At the B3LYP-D4/C-PCM level, the Si(OH)3-OSi(OH)3 cluster model of SiO2 at the first transition state of silicon–oxygen bond scission by HF2⁻ in water (3 further explicit waters, etchant at 1 mol/L, associative path; at this point: Si-F forms and H transfer) shows an interatomic distance r(Si-O) for the bond to the departing group of 1.628 Å, an absolute value of the imaginary frequency of 196 cm⁻¹, a length of the partially formed Si-F bond of 2.202 Å and a ∠(forming bond, bond to LG) of 84 degrees.
According to ωB97X-D3(BJ), the transition state of the gas-phase ligand exchange Pt(acac)2 + Si2H6 → PtH(acac) + CH3C(O)CHC(CH3)OSiH2SiH3 (singlet path, step 2 of 2; acac: acetylacetonate) has a distance between the Si and O atoms that become bonded in the reaction of 2.12 Å and a Si-O Mayer bond order (bond formed by the reaction) of 0.43.